First-principles data

O at the coincidence interface of Cu(111) with bcc Ta(110), most stable site, one solute atom per 0.78 nm², matched at 14:10 surface cells, rotated by 10.2°, Ta strained by 3.1% and -2.7% by r²SCAN (remark: an idealized interface, with no sites tried inside the Ta) -> d_min(O-Ta) at the O solute 2.05 angstrom, Bader charge of the oxygen solute -1.39 e, V_Voronoi of the O solute 11.1 Å^3